r2SCAN+rVV10 predicts that CaSnF6(01-12) on an AgAlO2(11-20) substrate has a work of separation W_sep of 0.74 J/m², a shortest film–substrate distance of 1.92 Å and an interfacial dipole shift of 1.41 eV.
r2SCAN+rVV10 gives Sb2S3(100) on a BP(110) substrate a work of separation W_sep of 0.83 J/m², a shortest film–substrate distance of 1.90 Å and an interfacial dipole shift of -0.33 eV.
r2SCAN+rVV10 with HSE06 band edges predicts that I4/mcm W5Si3(110) on P63mc CdSe(11-20) (remark: this method failed a lab check: a barrier's change between two metals on one substrate) has an n-type Schottky barrier height of -0.20 eV and a p-type Schottky barrier height of 1.66 eV.
r2SCAN+rVV10 predicts that a film of Sr(001) on CuAl2-type Ta2Si(112) has a work of separation W_sep of 1.85 J/m², a work of adhesion W_ad (at most 2γ_metal) of 0.84 J/m², a contact angle θ of 0 ° and a film–substrate separation of 2.14 Å.
r2SCAN+rVV10 gives Si2CN4(100) on a Sr4As2O(001) substrate a work of separation W_sep of 0.93 J/m², a shortest film–substrate distance of 2.35 Å and an interfacial dipole shift of 0.76 eV.
a dielectric-dependent hybrid+SOC predicts that the junction between SrHfO3 and KNb0.5Sb0.5O3 (substrate: SrHfO3(001)) has a valence band lineup (SrHfO3 measured from KNb0.5Sb0.5O3) of -0.347 eV, a calculated energy gap of SrHfO3 of 6.437 eV and a calculated energy gap of KNb0.5Sb0.5O3 of 3.836 eV.
r2SCAN+rVV10 with HSE06 band edges gives F-43m HfPdSn(100) on R-3m Ca2AsI(10-14) a valence band lineup (HfPdSn measured from Ca2AsI) of 1.35 eV and a conduction band lineup (HfPdSn measured from Ca2AsI) of -0.17 eV.
DFT (r2SCAN) predicts that the AlGaN2(000-1)/LaPd3 interface has an interfacial energy γ of 1.69 J/m².
r2SCAN+rVV10 with HSE06 band edges gives the SiO2(100) [I-42d]/Th3P4(110) heterointerface a valence band lineup (SiO2 measured from Th3P4) of -4.17 eV and a conduction band lineup (SiO2 measured from Th3P4) of 3.11 eV.
r2SCAN+rVV10 with HSE06 band edges gives a film of Ru(0001) on β-NaFeO2-type LiGaO2(010) an n-type Schottky barrier height of 1.65 eV.
r2SCAN+rVV10 gives P6/mmm HfB2(0001) on P63/mmc Ta2GaC(0001) a work of separation W_sep of 7.91 J/m², a shortest film–substrate distance of 2.44 Å and a ΔΦ (HfB2 relative to Ta2GaC) of 1.19 eV.
DFT (r2SCAN) gives the GaN(000-1)/IrSn interface an interfacial energy γ of 1.44 J/m².